According to vdW-DF3-opt2, Cu2RhTa in I-4m2, #119 has a DOS near E_F (about ±0.4 eV) of 0.585 states/eV per atom.
According to HSE06, a neutral Cu vacancy (site 1 of 4) in PtPd2Cu9 in P4/mmm (48-atom cell) has a DOS near E_F (about ±0.4 eV) of 0.250 states/eV per atom.
According to GAM, a neutral vacant iron site in NiPt2Fe in P4mm, #99 (supercell size: 32 atoms, reference: pure elements) (remark: doubtful: it includes the strain energy of another functional's geometry) has a defect formation energy of 2.09 eV.
According to vdW-DF-C09, V2Hf3Se10 in P-1, #2 has a DOS near E_F (about ±0.4 eV) of 0.505 states/eV per atom, a spin polarisation near the Fermi level of 72.38 % and a maximum atom-resolved spin moment of 1.328 Bohr magnetons.
At the PBEsol level, chlorine at the oxygen position (site 4 of 4) in TiSrP2O8 in C2/c, #15 (3.12% Cl doping) shows a total spin magnetic moment of the cell of 1 Bohr magnetons and a maximum atom-resolved spin moment of 0.247 Bohr magnetons.
According to HSE06, Ni5Ta (100) in Cmmm, #65 (5.4 Å thick film) has a DOS near E_F (about ±0.2 eV) of 0.621 states/eV per atom.
At the WC level, ZrAl2PbO6 (11-20) in P-3m1, #164 (3.4 Å thick film) shows an electron affinity χ of 2.78 eV.
At the r²SCAN level, Al3Cu3Ni2 (10-10) in P-62m, #189 (11.2 Å thick film) shows a surface energy of 2.03 J m⁻².
At the PBEsol level, a neutral vacant sulfur site (site 4 of 4) in Hg3BeS4 in Cm, #8 (supercell size: 32 atoms, reference: pure elements) shows a defect formation energy of 0.90 eV.
According to PET-OMat-S (machine-learned potential), SnSi6C in Cm, #8 has a mean atomic volume of 18.8 Å^3/atom.
At the HLE17 level, a sheet of SiAsS in P-1, #2 (4L) (remark: doubtful: the cell may not be fully relaxed) shows a harmonic mean of the directional hole effective masses of 1.806 m_e.
At the PBEsol level, the (100) surface of CuMoO4-III in P-1 (4.6 Å film) (remark: not the ground state) shows an IP of 5.10 eV.
According to SG4, a (110) film of Mg3Sr4 (approx. thickness 9 Å, Zn instead of the outermost Mg) (remark: doubtful) has a DOS near E_F (about ±0.2 eV) of 0.810 states/eV per atom.
At the HISS level, the (001) surface of scheelite-type ScVO4 in I41/a (10.6 Å film) shows an IP of 9.63 eV.
According to r²SCAN, InPd2Y2 in P4/mbm, #127 has a lattice constant a of 7.743 Å, a c lattice constant of 3.666 Å, a ρ_calc of 7.639 g/cm³, a nearest-neighbor distance averaged over all atoms of 2.861 Å and a shortest interatomic distance d_min of 2.787 Å.
According to MACE-MPA-0 (machine-learned potential), AlGa2Ca4 (10-11) in R-3m, #166 (13.1 Å thick film) has a surface energy of 0.67 J m⁻².